| crystal | case | functional | remark | ¹¹⁵In C_Q [MHz] |
|---|---|---|---|---|
| amorphous In-Ga-Zn oxide (In:Ga:Zn = 2:1:1) | In atom (bonded to 5 O; 3.14 Å from the defect) at an O vacancy holding one H (charge -1; as H on metal; the missing O was bonded to 1 In, 1 Ga and 1 Zn; nearest metals In at 2.2 Å, In at 2.6 Å, Ga at 3.3 Å, Zn at 3.6 Å and Ga at 3.8 Å) | LAK on r2SCAN geometries | such values missed their lab check, which had only other elements; a learned potential made the glass; it may ionize in a larger cell; metals trap two of the electrons, and in HSE06 such forms are almost never as stable as charge +1; includes a lasting rearrangement of the glass | 302 |
| amorphous ternary oxide containing indium and zinc in a mole ratio of 2 to 1 | In atom (bonded to 4 O and 1 H; to 5 O without the defect; 1.82 Å from the defect) at interstitial H (charge -1; as H on metal; nearest metals Zn at 1.7 Å, In at 1.8 Å, Zn at 3.0 Å, In at 3.2 Å and In at 3.3 Å) | LAK on r2SCAN geometries | such values missed their lab check, which had only other elements; a learned potential made the glass; usually not the lowest form at this charge | 178 |
| amorphous multicomponent oxide with In, Ga and Zn cations in a mole ratio of 10:1:1 | In atom (bonded to 6 O; 3.31 Å from the defect) at an O vacancy holding one H (charge -1; as H on metal; the missing O was bonded to 4 In; nearest metals In at 1.7 Å, In at 1.9 Å, In at 2.2 Å, In at 3.1 Å and In at 3.7 Å) | HSE06 on r2SCAN geometries | such values missed their lab check, which had only other elements; a learned potential made the glass; it may ionize in a larger cell; metals trap two of the electrons, and in HSE06 such forms are almost never as stable as charge +1 | 163 |
| amorphous In-Ga oxide (In:Ga = 1:5) | In atom (bonded to 5 O; 3.99 Å from the defect) at an O vacancy (charge +2; the missing O was bonded to 4 Ga; nearest metals Ga at 2.2 Å, Ga at 2.2 Å, Ga at 2.5 Å, Ga at 2.7 Å and Ga at 3.5 Å) | HSE06 on r2SCAN geometries | such values missed their lab check, which had only other elements; a learned potential made the glass | 412 |